DFT results

| Formula | Symmetry | Case | Method | Result |
|---|---|---|---|---|
| tetragonal B₃N₂P | No. 119 | - | PBEsol | shear modulus (VRH average) 252.8 GPa; Hill-averaged Young's modulus 580.1 GPa; second-order elastic constant C11 610.9 GPa; second-order elastic constant C12 52.66 GPa; second-order elastic constant C13 143.3 GPa |
| RuIr | P4/mmm | on the lattice of NbIr | MACE-MPA-0 (machine-learned potential) | shear modulus (VRH average) 147.0 GPa; Hill-averaged Young's modulus 339.4 GPa; second-order elastic constant C11 330.6 GPa; second-order elastic constant C12 21.62 GPa; second-order elastic constant C13 109.4 GPa; second-order elastic constant C33 351.9 GPa |